First-principles data

RbAuS (Cmcm), (100) surface, 13.2 Å film / PW91 / E$_{vac}$ − E$_{VBM}$ 4.3 eV
TiO$_2$(B), (100) facet, d$_{slab}$ = 11.6 Å / PBEsol (remark: doubtful: the cell's symmetry or starting geometry may have kept it from a lower structure) / surface energy γ 1.5 J/m^2; vs experiment: TiO2 (rutile, P42/mnm): mean surface energy 2.2 J/m² (surface enthalpy)
PdAsSe, (110) film, about 9 Å thick, with S for the outermost Se / PBEsol / vacuum work function 5.2 eV
W$_2$MoO$_9$ (Cmmm) / MACE-MPA-0 (machine-learned potential) / mean atomic volume 16 A^3/atom